First-principles data

According to rev-vdW-DF2, the reaction TiCp2* → Ti(Cp)* + (Cp)* on N/Ti-terminated TiN(100) (remark: the saddle has no imaginary mode on a rigid slab; DFT didn't follow the whole path) has a Ti-C distance in the transition state (breaking bond) of 3.01 Å, a net Bader charge on the adsorbate in the transition state of -0.06 e and a zero-point correction to the forward barrier of -0.06 eV.